Computed values

crystal; method; shortest bond from adsorbate C to surface Mo [Å]; shortest bond from adsorbate H to surface Mo [Å]; C-H bond length within the adsorbate [Å]; longest C-C bond length within the adsorbate [Å]
CH₃C(CH₂)CH₃/Mo(110); rev-vdW-DF2; 2.22; 2.07; 1.15; 1.52